Within r2SCAN+rVV10, a (110) superlattice of perovskite BaTiO3 and BaZrO3 (2 and 2 cation planes in turn, stress-free, space group Pma2) (remark: not checked against measurements) is found to have an ECoN(Ti) of 5, a largest Ti displacement magnitude u_max from ideal positions of 0.20 Å, an average Zr bond length of 2.091 Å, a minimum first-shell bond length R_min of Zr of 2.074 Å, an ECoN(Zr) of 6 and a largest Zr displacement magnitude u_max from ideal positions of 0.07 Å.